Computed values

Calculations on substitutional P on the Ge site neighboring a Si vacancy (P<sub>Ge</sub>–V<sub>Si</sub>) in zinc-blende Si<sub>0.5</sub>Ge<sub>0.5</sub> (an ordered alloy, charge 0, spin 1/2, about Cs symmetry, nucleus: Ge with 4 Si at 2.40 to 2.41 Å, 3.99 Å from the atom with the most spin, mean of 2 alike) with HSE06 (remark: the isotropic part lacks core polarization) yield an isotropic ⁷³Ge hyperfine coupling a of -11.0 MHz and an axial ⁷³Ge hyperfine coupling b (A∥ = a + 2b) of -2.27 MHz. Calculations on N on Ge's site in diamond-cubic Ge (space group Fd-3m) (at the measured lattice, charge 0, spin 1/2, about C3v symmetry, nucleus: Ge with 1 N at 2.12 Å and 3 Ge at 2.49 to 2.50 Å, with the most spin, mean of 3 alike) with HSE06 (remark: probably depends on the cell's size; sensitive to the k-mesh; the isotropic part lacks core polarization) yield an isotropic ⁷³Ge hyperfine coupling a of -59.6 MHz and an axial ⁷³Ge hyperfine coupling b (A∥ = a + 2b) of -3.12 MHz.